* rhombohedral ScPt3Ga3 (R-3): r2SCAN average DOS within approximately ±0.4 eV of the Fermi level 0.269 states/eV per atom
* triclinic SnPbSi8Ge8C2 (P1): HSE06 atomic volume 20.1 A^3/atom
* LaRuIrAsP (C2221): rVV10+SOC atomic volume 19.3 A^3/atom
* WMo (Fd-3m), (111) surface, 3.6 Å film: LDA (remark: doubtful: it includes the strain energy of another functional's geometry) surface energy per unit area 4.10 J/m^2
* orthorhombic Fe2Co5Ge (Pbam), point defect Sb_Ge, 1 out of 4: PBEsol (remark: doubtful: it relaxed to a cell whose proportions differ from the given one's by over 8%) substitutional energy 1.00 eV
* cubic Sr7PbO8 (Fm-3m): r2SCAN+rVV10 ΔHf -2.84 eV per atom
* trigonal Pt2Al3 (P-3m1), point defect Mo_Pt, 1 out of 18: r2SCAN-L (remark: doubtful: it includes the strain energy of another functional's geometry) substitutional energy 3.54 eV
* tetragonal MgV2O4 (I41/amd), point defect Cr_V, 1 out of 8: r2SCAN (remark: doubtful: the cells may differ in a second way, such as a distortion that only some of them made, so their differences needn't come from the stated change) average DOS within approximately ±0.4 eV of the Fermi level 0.182 states/eV per atom
* La3AuAg3 (Imm2), (100) surface, 9.3 Å film: r2SCAN+SOC workfunction 3.12 eV
* orthorhombic CrPdAs (Pnma): PBEsol+DMFT largest local d moment surviving at long times in the paramagnet 3.484 μ_B, largest instantaneous d-shell magnetic moment 3.737 μ_B
* orthorhombic TaTi4WRu6 (Imm2): PET-OMat-S (machine-learned potential) G_VRH 79.91 GPa, aggregate Young's modulus Y (VRH) 214.2 GPa, Γ-point frequency of the computational cell's topmost phonon branch 278.9 cm^-1, formation energy referenced to the Immm phases of Ta5WRu6 and Ti5WRu6 21.30 meV/atom, ν_VRH 0.340, longitudinal acoustic velocity (polycrystalline average) 5.533 km s⁻¹
* Ru2B3C (Fmm2): PBEsol (remark: doubtful: the cell and its end members may not have kept one structure) formation energy referenced to the Pmmn phases of RuB2 and RuC2 130.3 meV/atom
* Nb3W4Mo (P4mm), (110) surface, 4.5 Å film: HSEsol calculated band gap 0.00 eV
* AuCu3-type YTl3 (Pm-3m), (111) surface, 8.1 Å film: HSE06 (remark: doubtful: it includes the strain energy of another functional's geometry) surface energy per unit area 0.61 J/m^2
* Fe6Ga4Si3Ge5 (Amm2): LDA calculated band gap 0.00 eV
* rhombohedral CoAg2Al2 (R3m), point defect Ni_Co, 1 out of 7: PBEsol substitutional energy -0.50 eV
* (010)-oriented monoclinic CaScCuSe3 surface (P21/m), 7.7 Å slab: HSE06 calculated lowest direct bandgap 2.437 eV
* rhombohedral GeSb2Te4 (R3m), point defect Cl_Te (next to 6 Sb), 1 out of 28: rVV10 calculated widest gap in the density of states around EF 0.272 eV, calculated energy gap between occupied and unoccupied states 0.000 eV
* monoclinic Lu2Cu2O5 (C2/m): r2SCAN crystallographic density Dx 8.792 g cm⁻³, nearest-neighbor distance averaged over all atoms 1.969 Å, unit cell dimension a 12.10 Å, unit-cell edge length b 3.875 Å, unit-cell parameter c 4.802 Å, conventional unit cell angle β 110.9 °
* Ni3CuAl2 (Cmmm): MACE-MPA-0 (machine-learned potential) ΔHf -0.43 eV per atom
* tetragonal FeVO4 (I-4m2), point defect W_V, 1 out of 4: DD-RSH-CAM calculated widest gap in the density of states around EF 2.582 eV, calculated energy gap between occupied and unoccupied states 2.157 eV, cell spin magnetic moment 1 μ_B, largest on-site spin moment 4.204 μ_B [experiment: undoped FeVO4 (P-1): optical gap = 2.1 eV]
* tetragonal MgZnO2 (P-4m2), neutral point defect Mg_Zn, 32-atom simulation cell: evGW0@r2SCAN calculated widest gap in the density of states around EF 4.396 eV, calculated energy gap between occupied and unoccupied states 4.396 eV [experiment: Mg0.5Zn0.5O (alloy): band gap = 4.5 eV (film, metastable solid solution)]
* Mg3HgSe4 (P-43m): mBEEF calculated band gap 1.97 eV
* (001)-oriented pyrite-type NaO2 surface, 10.9 Å slab: r2SCAN nearest-neighbor distance averaged over all atoms 1.663 Å, vertical distance between the film's topmost and bottommost nuclei 6.997 Å, closest atom–atom distance 1.348 Å